| formula | space group | case | theory | result |
|---|---|---|---|---|
| Al7P4Sb3 | R3 | - | PBEsol | directionally averaged hole effective mass (harmonic mean) 0.303 mₑ; G_VRH 37.25 GPa; Young's modulus (Voigt–Reuss–Hill average) 94.95 GPa; elastic constant C11 126.3 GPa; elastic constant C12 45.37 GPa; elastic constant C13 38.13 GPa |
| 211 MAX phase vanadium aluminium carbide | - | -1% strain applied along the [11-20] axis | PET-MAD-S 1.6 (machine-learned potential) | energy relative to the unstrained structure 1.147 meV/atom; uniaxial stress σ (positive in tension) -3.095 GPa |
| Ga4AlSb4As | I-4m2 | - | LDA | average volume per atom 26.8 A^3/atom |
| CsRb2LaI6 | R3 | - | PBEsol | G_VRH 2.20 GPa; Young's modulus (Voigt–Reuss–Hill average) 6.07 GPa; elastic constant C11 13.71 GPa; elastic constant C12 9.97 GPa; elastic constant C13 6.74 GPa; elastic constant C33 7.96 GPa |